Calculated properties

## NaAuThTe3 in Cmcm
r²SCAN+rVV10 results
formation energy from the elements: -1.05 eV/atom

## CsRu(PO4)2 in P-3
r2SCAN results
formation energy from the elements: -2.00 eV/atom

## SnAlAgSe4 in Imma, #74
r2SCAN results
formation energy from the elements: -0.57 eV/atom

## Pt3Pd2 in I4/mmm, #139
r2SCAN results
formation energy from the elements: -0.02 eV/atom

## InAcBa3S6 in R-3c, #167
r²SCAN+rVV10 results
formation energy from the elements: -2.14 eV/atom

## Ti2Nb in I4/mmm
r2SCAN results
formation energy from the elements: 0.07 eV/atom

## Ga4Zn3AuY2 in P-4m2, #115
r2SCAN results
formation energy from the elements: -0.54 eV/atom

## PuPtCd2O6 in C2/m, #12
r2SCAN results
formation energy from the elements: -1.68 eV/atom

## Ta2NbW in P4/mmm
r2SCAN results
formation energy from the elements: -0.04 eV/atom

## Ra2YWO6 in R-3m
r²SCAN+U results
formation energy from the elements: -3.09 eV/atom

## C12H12N4S2 in P-1, #2
r²SCAN+rVV10 results
formation energy from the elements: -0.02 eV/atom

## AcGeSbO6 in P-31c, #163
r2SCAN results
formation energy from the elements: -2.38 eV/atom